Calculated properties

When TaNb<sub>3</sub>Mo<sub>4</sub> (#47) (ε = +1.6% along [010], all other strain components zero) is calculated with GGA-PBEsol, the density of states within about 0.2 eV of the Fermi level is 0.612 states/eV per atom, the energy relative to the unstrained cell is 4.770 meV/atom and the uniaxial stress, positive in tension is 5.396 GPa.